First-principles data

## ordered Hf0.25Zr0.75N [P4/mmm]
optB88-vdW results
electronic DOS in a window of about ±0.2 eV centered on the Fermi energy: 0.313 states/eV per atom